[r2SCAN on r2SCAN+rVV10 geometries] bare (110)-oriented molybdenum surface, surface Mo atom (bonded to H and 10 Mo, and to C of the adsorbate; 0.1 Å above the adsorbate-free surface's top heavy atom) beside intact adsorbed AlHMe2, surface concentration Γ = 0.89 nm⁻² (remark: partly dissociated, with a bond stretched by over 18%; at best metastable, as a reacted form is lower): Bader atomic charge q(Mo) in the electronic ground state = 0.12 e, Bader charge of Mo with the core hole (hole charge included) = -0.32 e